DFT results

[PET-OMat-S (machine-learned potential)] tetragonal Rh₂CoNiAl₄ (P4/mmm), neutral V_{Al}, 32-atom host supercell, chemical potentials taken from the elemental phases: formation energy = 2.18 eV
[HSE06@PBE] hexagonal La₂O₃, (0001) face, 6.0 Å thick film: ionization energy = 6.68 eV
[revPBE] trigonal AlGa₂B₃N₃P₃ (P31m): volume = 12.2 Å³/atom
[r2SCAN] BeZn2S2Se (P3m1), (11-20) surface, 5.6 Å film: ionization energy = 6.23 eV
[r2SCAN] CdSe (Fm-3m), (110) surface, 6.0 Å film: density of states within about 0.2 eV of the Fermi level = 0.268 states/eV per atom
[r2SCAN] hexagonal TiSi₂C₃ (P6₃mc): lattice constant a = 3.146 Å, lattice constant c = 15.73 Å
[LDA] tetragonal Sr₂TiMnO₆ (I4/m), neutral V_{O} (site 1 of 2), 40-atom simulation cell: net spin moment of the cell = 12 μB, largest spin moment on one atom = 2.643 μB
[rev-vdW-DF2] rhombohedral Ba₂N (R3̄m), (112̄0) face, 9.9 Å thick film: density of states within about 0.2 eV of the Fermi level = 0.453 states/eV per atom